First-principles data

r²SCAN gives ordered Ba0.25Sr0.75In (P4/mmm) a mean atoms-in-molecules (AIM) charge on Ba of 1.09 e, a mean atoms-in-molecules (AIM) charge on Sr of 1.28 e and a mean atoms-in-molecules (AIM) charge on In of -1.24 e.
r²SCAN predicts that ScHfZr2 (R3m) has a (ρλ)_max (worst transport axis) of 25.2 ×10⁻¹⁶ Ω m² and a spin polarization of the current of 9 %.
HSE predicts that Sm2Te5 (Cmcm) (remark: 4f levels left out) has a calculated electronic band gap of 0.00 eV.
HSE gives CoTi4(PO4)6 (R-3) a calculated minimum direct energy gap of 4.33 eV.
r2SCAN+rVV10 gives C12H13IN2O4 (P2_1) a hole effective mass along [100] of 1.1 m_e and an effective mass of holes along c* of 20 m_e.
r²SCAN gives La2Pt2Zn15 (R-3m) a B0 of 95 GPa.
HSE predicts that NiV2O6 (nickel(II) metavanadate) (P-31m) has a size of the largest magnetic moment inside any nickel atomic sphere of 1.71 μB.
r2SCAN+rVV10 gives C9H10Br2N2O3 (P-1) a number of electrons in occupied 2p states per C atom of 2.5, a band center ε_2p − E_VBM of occupied C states of -5.54 eV, a number of electrons in occupied 1s states per H atom of 0.6, a band center ε_1s − E_VBM of occupied H states of -5.97 eV, a number of electrons in occupied 2p states per O atom of 4.6 and a band center ε_2p − E_VBM of occupied O states of -4.14 eV.
HSE predicts that Ti2Se3 (R-3) has a smallest eigenvalue of the electron effective-mass tensor of 0.75 m_e, an electron effective mass along the heaviest direction of 3.9 m_e, an electron DOS effective mass of 1.9 m_e, a conduction band effective density of states Nc at 300 K of 6.7e+19 cm^-3, a hole effective mass mp* of 0.82 m_e and a smallest principal hole effective mass of 0.76 m_e.
r²SCAN gives SrCaPt (Pnma) an absorption cross section per unit volume of a small sphere in water from 400 to 700 nm of 35 μm²/μm³ and an absorption cross section per unit volume of a small sphere in water from 700 to 1350 nm of 5.1 μm²/μm³.
r2SCAN+SOC gives CaCu2SiS4 (I-42m) a band gap Eg including spin-orbit coupling (r2SCAN) of 2.11 eV.
r²SCAN gives chi-WCo3 a bare intraband plasma frequency ħω_p of 2.46 eV, a lowest-energy plasmon of 10.83 eV, a percentage of solar radiation absorbed by an opaque slab of 36 %, a daylight transmission at 10 nm thickness of 9 % and an absorptive part ε2 of the interband dielectric function averaged from 800 to 2500 nm of 47.
r²SCAN gives YPd3Zn2 (P6_3/mmc) a B0 of 121 GPa.
r²SCAN gives ScTi2Pt9 (P4/mmm) an absorptive part ε2 of the interband dielectric function averaged from 800 to 2500 nm of 31.
r²SCAN predicts that CaLaIr4Ga4 (P4/mmm) has a (ρλ)_max (worst transport axis) of 24.2 ×10⁻¹⁶ Ω m².
r²SCAN predicts that Zr4Ni (P-1) has a CIE L* of 81, an a* of 0.00, a CIELAB b* of 3 and a C*ab of 3.
r²SCAN predicts that Ba2Au7Ge (P-4m2) has a formation energy per atom of -0.50 eV per atom.
r²SCAN predicts that Nb11W (Immm) has a partial DOS of Nb 4d states at EF per eV and Nb atom of 1.09 and a partial DOS of W 5d states at EF per eV and W atom of 0.75.
r²SCAN gives MnAu6Sn (C2/m) a DOS at EF with SOC of 0.31 per eV per atom.
r²SCAN gives Ca2LaAu3 (P4/mmm) an interband part of Im ε(ω) at a photon energy of 3 eV of 5.9 and an interband part of Im ε(ω) at a photon energy of 5 eV of 6.5.
r²SCAN predicts that ScHf5N6 (C2/m) has an interband part of Im ε(ω) at a photon energy of 0.5 eV of 65, an interband part of Im ε(ω) at a photon energy of 0.75 eV of 13, an interband part of Im ε(ω) at a photon energy of 1 eV of 4.8, an interband part of Im ε(ω) at a photon energy of 1.25 eV of 2.3, an interband part of Im ε(ω) at a photon energy of 1.5 eV of 1.3 and an interband part of Im ε(ω) at a photon energy of 2 eV of 0.54.
r2SCAN+U predicts that Fr2KMoF6 (Fm-3m) has a calculated minimum direct energy gap of 4.21 eV and a calculated band gap with SOC of 4.11 eV.
r²SCAN predicts that ordered Nb2W0.5Mo0.5 (Cmmm) has an atomic volume of 17.2 Å3/atom.
r²SCAN gives V3W2Cr (Cmmm) a single-crystal elastic constant C44 of 69.0 GPa, a single-crystal elastic constant C55 of 55.3 GPa and a single-crystal elastic constant C66 of 111 GPa.